First-principles data

According to HSE06, C substituting for N (site 4 of 6) in Sc2In3AlN6 (Pmm2) (1 in 12) (remark: doubtful: the run may have ended in a false, metastable or unconverged electronic or spin state) has a calculated HOMO-LUMO gap of 0.000 eV.

At the LDA level, PbSnSeTe (P2/m, No. 10) shows a calculated HOMO-LUMO gap of 0.000 eV.

According to HSE06, a neutral In vacancy (site 2 of 4) in In4NAs3 (P21, No. 4) (32-atom cell) has a calculated HOMO-LUMO gap of 0.000 eV.

According to HSE06, Ga3NAs2 (Pmm2, No. 25) has a calculated HOMO-LUMO gap of 0.000 eV.

According to N12, Tl2BiAsTe4 (P2/m, No. 10) has a calculated HOMO-LUMO gap of 0.168 eV.

According to PBE0, a neutral N vacancy (next to 3 Sc and 1 Sn) in Sc2ZnSnN4 (Pm, No. 6) (32-atom cell) has a calculated HOMO-LUMO gap of 1.371 eV, a total spin moment ms of the cell of 1 Bohr magnetons and a largest atomic spin magnetic moment of 0.067 Bohr magnetons.

According to PBEsol, a substitutional Ge impurity at the In site (site 1 of 4) in In4Ga3Sb7 (Cm, No. 8) (1 in 12) has a calculated HOMO-LUMO gap of 0.000 eV.

According to r²SCAN+rVV10, a substitutional B impurity at the Si site in Zn3Si3WO12 (R3, No. 146) (1 in 6) has a calculated HOMO-LUMO gap of 1.476 eV.

According to DD-r²SCANH, a substitutional Nb impurity at the Ti site (site 3 of 3) in Li2Ti3O7 (lithium trititanate) (P21/m, No. 11) (1 in 12) has a calculated HOMO-LUMO gap of 0.000 eV.

At the LDA level, a substitutional Br impurity at the Se site (next to 1 Mo and 2 Re) in a sheet of TaMoReSe6 (1 in 18) shows a calculated HOMO-LUMO gap of 0.085 eV.

According to PBE0, a neutral I-on-Na antisite defect (site 1 of 2) in RbNa4I5 (C2/m, No. 12) (30-atom cell) has a calculated HOMO-LUMO gap of 3.070 eV.

At the PBEsol level, a substitutional Li atom (site 2 of 2) in 4H-germanium (3.12% Li) shows a calculated HOMO-LUMO gap of 0.000 eV.

At the AM05 level, a substitutional S impurity at the Br site in LiBrF4 (I-4, No. 82) (25% S) shows a calculated HOMO-LUMO gap of 1.256 eV.

At the HSE06 level, a substitutional Rh impurity at the In site in orthorhombic indium monosulfide (25% Rh) shows a calculated HOMO-LUMO gap of 0.000 eV.

At the r2SCAN level, BiInMn2O6 (R3) shows a calculated HOMO-LUMO gap of 0.180 eV.

According to HSE06, a substitutional Ta impurity at the Y site in YAuO (P4/nmm, No. 129) (1 in 8) has a calculated HOMO-LUMO gap of 0.000 eV.